Formula  Symmetry  Functional  Result
triclinic C13H17NOS  P-1, #2  r2SCAN  band gap Eg neglecting spin-orbit coupling (r2SCAN) 3.10 eV
orthorhombic RaPuS3  Pnma, #62  r2SCAN+rVV10  shortest Pu–S distance 2.65 Å; shortest Ra–S distance 3.25 Å